Calculated properties

At the HSE06 level, triclinic K8BC7 (space group P1, no. 1) (middle pair) shows a shortest B···B pair distance d_min of 4.689 Å.